With r²SCAN, we obtain for cubic La3Cu3Sb4 [I-43d] a number of 5d electrons per lanthanum atom in filled states of 2.2, a band center ε_5d − E_VBM of occupied La states of -2.59 eV, a number of 4f electrons per lanthanum atom in filled states of 0.2, a band center ε_4f − E_VBM of occupied La states of -1.60 eV, a number of 3d electrons per copper atom in filled states of 9.7 and a band center ε_3d − E_VBM of occupied Cu states of -3.20 eV.

With r²SCAN, we obtain for tetragonal La2Pd3Ga4Ge [P-4m2] a lightness (L*) of 80, a CIE a* of 0.00, a b* of 4 and a metric chroma C*_ab of 4.

With r2SCAN+rVV10, we obtain for orthorhombic FrYbI3 [Cmcm] an average QTAIM atomic volume of Fr of 43.3 Å3, an average QTAIM atomic volume of Yb of 18.3 Å3 and an average QTAIM atomic volume of I of 51.8 Å3.

With r2SCAN+U, we obtain for RbNa2Fe3(P2O7)2Cl [C2/c] a number of 4p electrons per rubidium atom in filled states of 6.0, a band center ε_4p − E_VBM of occupied Rb states of -10.32 eV, a number of 3d electrons per iron atom in filled states of 6.2, a band center ε_3d − E_VBM of occupied Fe states of -3.25 eV, a number of 3p electrons per phosphorus atom in filled states of 1.1 and a band center ε_3p − E_VBM of occupied P states of -6.81 eV.

With r2SCAN+rVV10, we obtain for triclinic ZnB12H12 [P-1] a m_e* along a of 0.22 m_0 and an electron effective mass m* along a direction tilted 8° from the reciprocal axis b* of 18 m_0.

With r2SCAN+rVV10, we obtain for monoclinic K3LaSc2Te6 [C2/m] an average QTAIM atomic volume of K of 22.4 Å3, an average QTAIM atomic volume of La of 23.3 Å3, an average QTAIM atomic volume of Sc of 12.3 Å3 and an average QTAIM atomic volume of Te of 49.2 Å3.

Calculations on CaAu2In5 [Immm] with r²SCAN yield a Ca-3d N(E_F) per eV per Ca atom of 0.19, an Au-5d N(E_F) per eV per Au atom of 0.061, an In-5s N(E_F) per eV per In atom of 0.092 and an In-5p N(E_F) per eV per In atom of 0.27.

With r²SCAN, we obtain for tetragonal PbHg2F8 [I-42m] a nearest-neighbour bond length d(Pb–F) of 2.09 Å and a nearest-neighbour bond length d(Hg–F) of 2.23 Å.

Calculations on TlMo6Se8 [R-3] with r²SCAN yield a nearest-neighbour bond length d(Mo–Se) of 2.51 Å and a nearest-neighbour bond length d(Tl–Se) of 3.04 Å.

Calculations on orthorhombic Sc11Pd4In9 [Cmmm] with r²SCAN yield a number of 3d electrons per scandium atom in filled states of 1.8, a barycentre of the filled part of the Sc 3d band referenced to the Fermi energy of -1.88 eV, a number of 4d electrons per palladium atom in filled states of 9.2, a barycentre of the filled part of the Pd 4d band referenced to the Fermi energy of -3.87 eV, a number of 5s electrons per indium atom in filled states of 1.2 and a barycentre of the filled part of the In 5s band referenced to the Fermi energy of -6.01 eV.

With HSE06, we obtain for trigonal CaEu2I6 [P-31m] a theoretical smallest direct band-gap energy E_g,dir of 3.35 eV and a theoretical SOC-corrected band gap of 2.99 eV.

Calculations on orthorhombic ordered Ba0.5Sr0.5Ga [Amm2] with r²SCAN yield a minimum Ga–Ga interatomic distance of 2.60 Å, a nearest-neighbour bond length d(Sr–Ga) of 3.37 Å and a nearest-neighbour bond length d(Ba–Ga) of 3.51 Å.

With r²SCAN, we obtain for monoclinic CaB8O11(OH)4 [P2_1] a convex hull distance ΔE_hull of 0.0 meV/atom, a cohesive energy (E_coh) of 6.06 eV/atom and a density ρ of 2.14 g/cc.

Calculations on LuAcSe2 [R-3m] with HSE06 yield a theoretical SOC-corrected band gap of 0.00 eV.

Calculations on monoclinic Ca3Pt2Zn4 [C2/m] with r²SCAN yield an elastic modulus c46 of -2.3 GPa.

Calculations on tetragonal LaNi2Ga2 [P4/nmm] with r²SCAN yield a La-5d N(E_F) per eV per La atom of 0.78, a La-4f N(E_F) per eV per La atom of 0.080, a Ni-3d N(E_F) per eV per Ni atom of 0.57, a Ga-4s N(E_F) per eV per Ga atom of 0.050 and a Ga-4p N(E_F) per eV per Ga atom of 0.56.